Calculated properties

Within r²SCAN, monoclinic Cl6 Cs1 V1 in C2/m, monoclinic (remark: doubtful) is found to have a directional harmonic mean hole mass ⟨1/m_h*⟩⁻¹ of 2.161 m0.
Within r²SCAN, CsRbCaCl2Br2 in I4mm (remark: doubtful) is found to have a directional harmonic mean hole mass ⟨1/m_h*⟩⁻¹ of 2.349 m0.
Ca3Se2Te in P-3m1 was studied in GGA-PBEsol, where its directional harmonic mean hole mass ⟨1/m_h*⟩⁻¹ equals 0.383 m0, its modulus of rigidity (Hill average) equals 31.09 GPa, its aggregate Young's modulus Y (VRH) equals 76.61 GPa, its C11 equals 86.44 GPa and its C12 equals 24.52 GPa.
Within GGA-PBEsol, orthorhombic ordered In0.2Ga0.2Al0.6N in Imm2, orthorhombic (remark: doubtful) is found to have a directional harmonic mean hole mass ⟨1/m_h*⟩⁻¹ of 0.561 m0.